Calculations on WRh6Sn (space group P4/mmm) with DFT-r2SCAN yield an ε1 at 633 nm of 2.4 and an imaginary part of the dielectric function at 633 nm of 44.